Computed values

DyVO₄ (1 1 0) in I4₁/amd (5.0 Å thick) was studied in DFT (PBEsol), where its average nearest-neighbour interatomic distance equals 1.794 Å, its vertical distance between the film's topmost and bottommost nuclei equals 4.495 Å and its minimum distance between any two atoms equals 1.683 Å.

Pd₉Sn₂Bi in P4/mmm was studied in DFT (r2SCAN), where its DOS within ~0.4 eV of EF equals 0.339 states/eV per atom.

Within HSE06+D3, HfSnSe4 in P21/m is found to have a cell length a of 9.103 Å, a b of 3.769 Å, a c lattice constant of 9.208 Å, a volumetric mass density of 6.448 g/cc, an average nearest-neighbour interatomic distance of 2.657 Å and a ∠(a, c) of the conventional cell of 91.74 °.

Within r2SCAN+D3(BJ), BeHgS₂ (1 1 0) in I4̄2d (7.7 Å thick) is found to have a CBM depth below vacuum of 3.89 eV.

Within HISS, Zr substituting for Hf in Hf4Ir3Cu in I4/mmm (25% Zr) is found to have a DOS within ~0.4 eV of EF of 0.379 states/eV per atom.

Pb substituting for Sb in Zr5FeSb3 in P63/mcm (1 in 12) was studied in DFT (PBEsol) (remark: doubtful: the cell may not be fully relaxed), where its total magnetization of the cell equals 3.258 μB and its max. atomic spin moment ms equals 1.154 μB.

Within hybrid DFT (HSE06), a 2D sheet of Sb₃Se₄ (remark: doubtful) is found to have a DOS within ~0.4 eV of EF of 0.290 states/eV per atom.

In₂Ga₄P₃Sb₃ in P3m1 was studied in DFT (PBEsol), where its modulus of rigidity (Hill average) equals 32.02 GPa, its isotropic Young's modulus in the Voigt–Reuss–Hill (VRH) scheme equals 81.19 GPa, its c11 equals 104.7 GPa, its c12 equals 35.46 GPa and its c13 equals 30.75 GPa.